Calculated properties

* SnSi7C8 [P3m1], +3% uniaxial strain along [11-20]: PBE calculated band-gap energy 0.39 eV